Computed values

interface diffusion of N along the Ir(111)‖3C-SiC(111) coincidence interface (Si-terminated 3C-SiC), 4:3 lattice match, 30° rotation, strains of 1.9% and 1.9% in SiC by PBEsol (remark: the same calculation in r2SCAN missed its lab check; an idealized interface) -> energy of the substitutional N above the most stable state of N there 1.03 eV, energy of the interstitial N above the most stable state of N there 0.00 eV
N diffusion in bulk hcp Ti by RPBE (remark: the same calculation in r2SCAN missed its lab check) -> energy of the substitutional N above the most stable state of N there 2.54 eV, energy of the interstitial N above the most stable state of N there 0.00 eV